Calculated properties

At the BEEF-vdW level, W₂VSnS₈ (Imm2) (-1.5% biaxial strain in the (010) plane) shows a net magnetic moment μ of 0.10 μB per atom.
At the SevenNet-0 (machine-learned potential) level, Li₂ZnSiTe₄ (P1) shows a shear modulus (VRH average) of 6.20 GPa, a modulus of elasticity (Hill average) of 16.56 GPa, a Poisson's ratio (Voigt–Reuss–Hill average) of 0.335, a longitudinal sound speed in the polycrystalline material of 2.375 km s⁻¹, a shear sound speed (polycrystalline) of 1.183 km s⁻¹ and an elastic Debye temperature θD of 128.7 K.
According to GFN1-xTB (tight binding), a sheet of WMo2S6 (+3% biaxial strain in its plane) has a theoretical bandgap energy of 0.91 eV.
At the rev-vdW-DF2 level, PbGe₃Se₆ (Pm) (+6.75% shear strain between [100] and [010]) (remark: doubtful: it relaxed to a cell whose proportions differ from the given one's by over 8%) shows a density of electronic states g(E) within roughly 0.2 eV on either side of the Fermi level of 0.404 states/eV per atom, a strain-induced change in total energy of 6.180 meV atom⁻¹ and a shearing stress of 1.312 GPa.
According to HISS, Co₄Pd₃Ni₃ (P3m1) (-1% uniaxial strain along [11-20]) has a net magnetic moment μ of 1.06 μB per atom.
According to r2SCAN+D3(BJ), C₈H₆As₂O₂Te₄ (P1̄) (at 1.5 GPa) has a density of electronic states g(E) within roughly 0.4 eV on either side of the Fermi level of 0.115 states/eV per atom.
According to M05-2X, CsLiCdSe2 (Cm) has a theoretical bandgap energy of 5.06 eV.
At the SCAN+rVV10 level, Co₃Cu (P6₃/mmc) shows a theoretical bandgap energy of 0.00 eV.
According to GGA-PBEsol, K₂ThCu₂S₄ (C2/m) has an electron effective mass m* of 0.77 m0.
At the HSE06+D3(BJ) level, 1T-SnSe₂ shows an incompressibility of 41 GPa.
According to HISS, Cu₂MnSnS₄ (Fmm2) has an average volume per atom of 20.7 Å³ per atom.
At the HSE06 hybrid DFT level, PbTiAs₂O₈ (C2/m) shows a minimum distance from O to its nearest neighbors of 1.658 Å and a distance from oxygen to the furthest atom in its first coordination sphere of 1.884 Å.
At the HSE12s level, Sn₂Te (Cmcm) shows a theoretical bandgap energy of 0.00 eV.
According to GGA-PBEsol, Nb₃Si₂ (P4/mbm) has an incompressibility of 206 GPa.
According to PET-OMat-S (machine-learned potential), HfNbMnFe (F4̄3m) (remark: without LO-TO splitting) has a highest-frequency Γ mode without LO–TO splitting of 241 1/cm.
At the GGA-PBEsol level, Li₂CuBiS₄ (Pc) shows a formation enthalpy of -0.57 eV/atom.